{"formula": "CaMgSrTe3", "sg": "C2/c, monoclinic", "xc": "r2SCAN+SOC", "E_f [eV atom⁻¹]": -1.60}